the surface reaction CH3OH_ads → CH3O_ads + H_ads on Rh(111) with 6.0 × 10¹⁴ cm⁻² of preadsorbed Cl (1.01 nm² cell) was studied in harmonic transition-state theory on rev-vdW-DF2 (remark: this method missed its lab check on clean surfaces' barriers), where its log10 of the forward rate constant in s⁻¹ (200 °C) equals 3.9, its log10 of the forward rate constant in s⁻¹ (300 °C) equals 5.5, its log10 of the forward rate constant in s⁻¹ (400 °C) equals 6.6, its log10 of the backward rate constant in s⁻¹ (300 °C, per site at unit coverages) equals 9.1 and its log10 of the reaction probability per collision from the gas (300 °C, if the layer doesn't block it) equals -5.1.

Within r²SCAN-D4/SMD//B3LYP-D4, the aqueous cleavage of the Si-Si bond of SiH3-SiH3 (a cluster model of silicon) by water (3 further explicit waters, in pure water, direct path with no adduct) (remark: this method missed its lab check; in ωB97M-V/SMD it lies below a neighboring minimum, so is no barrier from that side) is found to have a Gibbs energy of the second transition state relative to the separated reactants (2 H transfers, 25 °C) of 94.7 kJ/mol.